Simulation summary

MS2 gives LiPd2Sn (space group Fm-3m, cubic) a density of states within about 0.2 eV of the Fermi level of 0.395 states/eV per atom and a mean Fermi velocity of 8.769 10⁵ m/s.
DFT-PBEsol predicts that W3Rh5 (space group Amm2) (at 6 GPa) has a density of states within about 0.2 eV of the Fermi level of 0.768 states/eV per atom.
hybrid DFT (HSE06) predicts that Zr2MoS6 (space group C2/m, monoclinic) has a density of states within about 0.2 eV of the Fermi level of 0.180 states/eV per atom, a spin polarisation near the Fermi level of 99.99 % and a largest spin moment on one atom of 1.590 μB.
OFR2 gives TiMo3Ru4 (space group P-6m2) a density of states within about 0.2 eV of the Fermi level of 1.107 states/eV per atom.
PBEsol+SOC predicts that Y3ZrO (space group Pm-3m, cubic) has a density of states within about 0.2 eV of the Fermi level of 1.246 states/eV per atom.
hybrid DFT (HSE06) gives PdCuNiSn2 (space group P3m1) a density of states within about 0.2 eV of the Fermi level of 0.245 states/eV per atom.
MS0 gives PtNbSe4 (space group P2/m) (on the lattice of ZrNbSe4) a density of states within about 0.2 eV of the Fermi level of 0.535 states/eV per atom.
r²SCAN+rVV10 predicts that HfZrNi4Al2 (space group P-6m2) has a density of states within about 0.2 eV of the Fermi level of 0.625 states/eV per atom.